Compound & Symmetry & System & Functional & Remark & Result \\
\hline
the gas-phase reaction MoOCl4 + HF → MoOFCl3 + HCl & - & - & PBE0-D3(BJ) & not checked against measurements; the barrier from the reactants' complex may be much higher & activation enthalpy at 298 K (one step, from separated reactants) 26.5 kJ/mol; activation entropy at 298 K and 1 bar (one step, from separated reactants) -141 J/(mol K) \\
isolated system of one neutral krypton atom and one neutral lutetium atom & - & lowest electronic state found, the interaction energy over the bare nuclei's repulsion & scalar-relativistic r2SCAN & not checked against measurements & screening function (1.4 Å apart) 0.00167; screening function (1.5 Å apart) 0.00124; screening function (1.6 Å apart) 0.000921; screening function (1.8 Å apart) 0.000508; screening function (2 Å apart) 0.000279; screening function (2.2 Å apart) 0.000156 \\
4H-silicon carbide & P6$_{3}$mc & point defect P$_\text{C}$, 4H polytype, charge +1, on the C site with 4 Si at 1.89 Å, atom: P with 4 Si at 2.14 to 2.15 Å, part of the defect & PBEsol ΔSCF on r2SCAN geometries & such values missed their lab check, which had only other elements & core-level P 2p binding-energy shift (relative to P on Si's site at charge +1) -2.84 eV \\
Si-on-C substitutional center near the interface of SiO$_{2}$ with the polar basal planes of 4H-SiC & - & 0.4 Å into the 4H-SiC from interface 2, the C face, (000-1), of 4H-SiC against SiO2, at a site bonded to 4 Si, Fermi level at the VBM of 4H-SiC, against Si and graphite & HISS & one site in one model; includes a wider rearrangement of the stack; not checked against measurements & formation energy (charge +2) 3.95 eV \\
Ir & Fm-3m & Al-N pair (Al on Ir's site and interstitial N), 108-site supercell & r2SCAN meta-GGA & not checked against measurements; the interaction reaches far, so further shells and periodic images may matter; only an order of magnitude, with no vibrational entropy & log10 of the equilibrium pairing constant (the pairs' concentration over the product of the lone atoms', all per host atom, in dilute solution at 100 °C) 7.7; log10 of the equilibrium pairing constant (the pairs' concentration over the product of the lone atoms', all per host atom, in dilute solution at 400 °C) 4.5 \\
amorphous form of Ga$_{2}$O$_{3}$ & - & Ga atom (bonded to 4 O; 2.44 Å from the defect) at interstitial H (charge +1; as a hydroxyl; nearest metals Ga at 2.3 Å, Ga at 2.4 Å, Ga at 2.4 Å, Ga at 2.8 Å and Ga at 3.0 Å) & r2SCAN meta-GGA & not checked against measurements; a learned potential made the glass; without the cell's charged background, about 0.2 eV higher per unit of positive charge; with the core hole its sign may differ & initial-state Ga 1s binding-energy shift (relative to its element's mean in the defect-free film) -0.21 eV; initial-state Ga 1s binding-energy shift (relative to the same atom without the defect) 0.27 eV \\
Si DB backed by three N atoms near the interface of Si$_{3}$N$_{4}$ with the polar faces of GaN & - & 5.1 Å into the amorphous Si3N4 from interface 2, the N face, (000-1), of GaN against Si3N4, total charge 0, reaction: among the atoms of Si-H + NH3, a step that breaks Si-H, Si-H and N-H and forms Si-H, Si-H and H-N & HSE06 hybrid DFT & one path at one site in one model; not checked against measurements & reaction energy (final less initial state) 0.00 eV \\
Y-doped wurtzite AlN with Y on 8.33% of cation sites, confined to alternate (0001) planes & - & stress-free, Al44Y4N48 cell, uniform polarization reversal through the layered hexagonal structure & r2SCAN+rVV10 & this method missed its lab check; real films switch at far lower fields & intrinsic coercive field from the path's steepest slope (forward) 31.5 MV/cm; intrinsic coercive field from the path's steepest slope (backward) 31.6 MV/cm \\
SiMe3(NMe2) adsorbed on GaN(0001), with OH on three in four of the top Ga atoms and H2O on the rest & - & coverage 0.95 per nm², reacted: SiC5H16N (with H from the surface, unbound) & r2SCAN+rVV10 & not checked against measurements; the slab has an unscreened polarization field; the surface is metastable, as it has a lower form; other products may be lower & reactive adsorption energy from the gas (negative if exothermic) -0.91 eV \\
gas-phase dissociative electron attachment e⁻ + GeMeBr3 → GeBr3⁻ + CH3 & - & - & ωB97M-V//ωB97X-D3(BJ) & not checked against measurements & thermochemical threshold energy at 0 K -0.69 eV \\
vapor-phase H$_{2}$O addition to MoOF$_{4}$ producing Mo(OH)$_{2}$F$_{4}$ & - & - & ωB97M-V//ωB97X-D3(BJ) & not checked against measurements & activation enthalpy at 298 K (from separated reactants, singlet path) 108.1 kJ/mol \\
WSi$_{2}$ (C11b), (114)[1$\bar{1}$0] symmetric tilt GB, Cu on W site & - & one solute atom per 0.82 nm² & r2SCAN meta-GGA & not checked against measurements & Rice-Wang change in the work of separation per solute atom (negative if embrittling) (solute at its most stable site on either fracture surface) -1.17 eV; change in the work of separation per area (solute at its most stable site on either fracture surface) -0.23 J/m²; free-surface segregation energy from a substitutional site in bulk WSi2 (negative if bound) (solute at its most stable site on either fracture surface) -2.95 eV \\
isolated system of one neutral niobium atom and one neutral silver atom & - & lowest electronic state found, relative to the separate atoms & scalar-relativistic r2SCAN & not checked against measurements & interaction energy (2.2 Å apart) -0.438 eV; interaction energy (2.4 Å apart) -1.217 eV \\
dehydrated amorphous SiO$_{2}$ with strained, exposed Si sites and 1.4 free OH/nm² & - & C atom (bonded to H and 2 C; one of 5 alike) of intact adsorbed aniline, coverage 0.69 per nm² & PBEsol ΔSCF on r2SCAN+rVV10 geometries & its lab check passed, but had no case like this; one small patch, and a learned potential made the glass; the surface is metastable, as it has a lower form & core-level C 1s binding energy (from the vacuum level of the adsorbate-free surface, calibrated to one measured line) 290.70 eV \\
wurtzite Al$_{0.67}$Sc$_{0.33}$N doped with 16.7% Ga on the cation sites & - & stress-free, one quasi-random Al24Sc16Ga8N48 cell & r2SCAN+rVV10 & - & effective coordination number of N 3.8; mean bond length of N 1.956 Å \\
oxygen vacancy near the a-SiO$_{2}$/a-InGaZnO$_{4}$ interface (model 2) & - & 2.9 Å into the amorphous SiO2 from interface 1, at a site bonded to 2 Si & HSE06 hybrid DFT & one site in one model & net spin moment (charge state +2) 0.00 μB; shortest distance across the vacancy, Si-Si (charge state +2) 5.62 Å \\
low-density a-InGaZnO$_{4}$ (ρ = 5.24 g/cm³) & - & In atom (neighbours O at 2.06, 2.11, 2.12, 2.18 and 2.23 Å; nearest metal Zn at 3.02 Å), defect-free, quenched sample 4 & r2SCAN ΔSCF & not checked against measurements; a learned potential made the glass & core-level In 3d binding-energy shift (relative to its element's mean in the defect-free film) -0.25 eV \\
CH$_{3}$C(O)CHC(CH$_{2}$)O adsorbate on the aluminum-terminated (001) face of θ-CuAl$_{2}$ & - & - & rev-vdW-DF2 & this method missed its lab check & formation energy (against CH4(g), H2O(g) and H2(g)) 2.59 eV \\
a-InGaO (In:Ga = 1:1) & - & In atom (bonded to 6 O; 3.14 Å from the defect) at interstitial H (charge -1; as a hydroxyl; nearest metals Ga at 2.5 Å, In at 2.7 Å, Ga at 2.8 Å, In at 3.1 Å and Ga at 3.3 Å) & HSE06 on r2SCAN geometries & such values missed their lab check, which had only other elements; a learned potential made the glass; it may ionize in a larger cell; metals trap two of the electrons, and in HSE06 such forms are almost never as stable as charge +1; includes a lasting rearrangement of the glass & quadrupole coupling C_Q of ¹¹⁵In 254 MHz \\
silicon & - & (In$_\text{Si}$–Au$_\text{Si}$) defect complex, net spin 1 μB at charge +1 and 2 μB at charge 0 & DD-r2SCAN & the spin is unsure & transition level above valence band (+1/0) 0.19 eV; transition level below conduction band (+1/0) 0.95 eV \\
non-crystalline In–Ga–Zn oxide with [In]:[Ga]:[Zn] = 5:1:6 & - & In atom (bonded to 5 O at 2.04 to 2.41 Å), defect-free, quenched sample 3 & HSE06 on r2SCAN geometries & such values missed their lab check, which had only other elements; a learned potential made the glass & quadrupole coupling C_Q of ¹¹⁵In -367 MHz \\
diamond (carbon) & - & point defect W$_\text{C}$, charge +1, 1 unpaired electron, no free-carrier scattering, 1e20 defects/cm³ & r2SCAN + T-matrix and Boltzmann transport & this method missed its lab check on dopants that give free carriers; leaves out scattering by the defect's spin or reorientation; rough, as its electronic state depends on the k-points; the force constants are rough & lattice thermal conductivity at 200 K 342 W/(m K); lattice thermal conductivity at 400 K 327 W/(m K); lattice thermal conductivity at 600 K 322 W/(m K) \\
bare W(110) versus amorphous Si$_{3}$N$_{4}$ with surface densities of 4.3 nm⁻² NH$_{2}$ and 4.3 nm⁻² NH & - & initial uptake of Mo(CO)6 after the inhibitor trimethylamine (100 Pa; a full layer wherever it stays), precursor at 10 Pa & transition-state theory on optB88-vdW//r2SCAN+rVV10 (no better than guessing on published processes) & r2SCAN+rVV10 missed its lab check on sticking probabilities; first steps on ideal surfaces, not a film's selectivity; one patch of a glass that a learned potential made; the slab has a lower form; this approach missed its lab check on selectivity; uptake on W(110) is rough & log10 of the uptake rate on W(110) over that on Si3N4 (150 °C) -0.7; log10 of the uptake rate on W(110) over that on Si3N4 (250 °C) -1.0; log10 of the uptake rate on W(110) over that on Si3N4 (350 °C) -1.1 \\
non-crystalline In–Ga–Zn oxide with [In]:[Ga]:[Zn] = 1:2:1 & - & O atom (bonded to 1 In, 1 Ga and 2 Zn at 1.89 to 2.15 Å), defect-free, quenched sample 2 & r2SCAN meta-GGA & such values missed their lab check; a learned potential made the glass & quadrupole coupling C_Q of ¹⁷O -3.21 MHz; field-gradient asymmetry η 0.09 \\